Simulation summary

* amorphous InGaZnO₄, Ga atom (bonded to 4 O; 2.66 Å from the defect) at an O vacancy holding one H (charge -1; as H on metal; the missing O was bonded to 3 In and 1 Zn; nearest metals Zn at 1.7 Å, In at 2.0 Å, In at 2.3 Å, In at 2.3 Å and Zn at 3.0 Å): r²SCAN (remark: not checked against measurements; a learned potential made the glass; it may ionize in a larger cell; metals trap two of the electrons, and in HSE06 such forms are almost never as stable as charge +1; without the cell's charged background, about 0.2 eV higher per unit of positive charge; with the core hole its sign may differ) initial-state Ga 1s binding-energy shift (relative to its element's mean in the defect-free film) 0.02 eV, initial-state Ga 1s binding-energy shift (relative to the same atom without the defect) 0.02 eV